Within r2SCAN+U+rVV10, averaged at 300 K, Ag2MnCl4 (Cmmm) is found to have a mean hole mass of 0.80 mₑ.